Calculated properties

diffusion of the pair of substitutional As and a vacancy on Si sites along the coincidence interface of C54 TiSi2(001) with Si-terminated 3C-SiC(111), surface unit cell ratio 3:7, rotation angle 10.7°, SiC strain 1.6% and 1%, axis convention a < b < c by RPBE (remark: the same calculation in r2SCAN missed its lab check; an idealized interface) -> migration energy along [110] 1.84 eV, in-plane diffusion barrier ⊥ [110] 1.84 eV, lowest-direction migration energy relative to bulk 1.14 eV, migration barrier in the easiest direction minus the bulk's, plus the segregation energy -0.78 eV
2H-AlN, Oᵢ defect, M_tot = 1 μ_B at q = +1, M_tot = 0 μ_B at q = 0 by r2SCAN + one-dimensional multiphonon theory with HSE06 coupling (remark: the same atoms are lower as another defect; such values missed their lab check badly, and real capture can be far faster) -> direct MPE hole capture cross section at 300 K (initial charge 0) 2.1e-17 cm²
amorphous In-Ga-Zn oxide (In:Ga:Zn = 2:1:3), Zn atom (bonded to 4 O; 3.95 Å from the defect) at an O vacancy (charge +2; the missing O was bonded to 1 In, 1 Ga and 2 Zn; nearest metals Zn at 2.1 Å, Zn at 2.3 Å, In at 2.4 Å, Ga at 2.4 Å and Zn at 3.3 Å) by HSE06 on r2SCAN geometries (remark: such values missed their lab check; a learned potential made the glass) -> zinc-67 quadrupolar coupling C_Q 21.5 MHz
OH-terminated α-cristobalite SiO₂(101) with 4.9 single Si-OH groups per nm², band of the Si-O stretch of OH bonded to Si (the higher in wavenumber of 2 such; one mode per cell) at the reacting site after the step Zn-O-H* + Hf(NMe2)4 → Zn-O-Hf(NMe2)3* + HNMe2 (earlier: ZnMe2 binds at O-H and loses Me as CH4, then H2O replaces the grafted group's Me with OH, releasing CH4), slab model with a cell area of 1.6 nm² by rev-vdW-DF2 (remark: such values missed their lab check in r2SCAN+rVV10; the product may have lower forms) -> harmonic vibrational frequency 960 1/cm